Computed values

[DFT (PBEsol)] ZrTiO4 in Cmmm, no. 65, (100) biaxial strain, ε = -1.6%: longest center-to-vertex distance in the Ti coordination polyhedron = 1.962 Å, perpendicular strain ε_⊥ along the (100) normal = 0.767 %